Computed values

[r2SCAN with HSE06 band edges] triclinic Bi4O7 in P-1, no. 2, point defect C_O, on the 2i (0.11, 0.91, 0.77) site (remark: further charges may be stable): transition level above valence band (+2/+1) = 0.91 eV, transition level below conduction band (+2/+1) = 1.28 eV, transition level above valence band (+1/0) = 1.01 eV, transition level below conduction band (+1/0) = 1.18 eV
[HSE06 hybrid DFT] c-BN, H_i-Si_B: transition level above valence band (+2/0) = 2.48 eV, transition level below conduction band (+2/0) = 3.32 eV